Computed values

When LaZnSn (P63/mmc) is calculated with r2SCAN, the elastic shear modulus is 45 GPa and the Young modulus is 109 GPa.